DFT results

Crystal; Case; Functional; Remark; net GPC (W, 200 °C) [atoms/nm²]; net GPC (W, 300 °C) [atoms/nm²]; net GPC (W, 400 °C) [atoms/nm²]
thermal ALD of W on W(110) from WOCl4, then O2; doses: 10 Pa for 2 s then 100 Pa for 10 s, with 5 s purges; a mean-field microkinetic model on r2SCAN+rVV10//rev-vdW-DF2 (worse than guessing on published processes); "this model missed its lab check; saturation is unsure, as dense layers rebuild the surface; no growth of W, with solid W17O47 favoured; that may be false, as this functional puts deposition too far uphill"; 0.00; 0.00; 0.00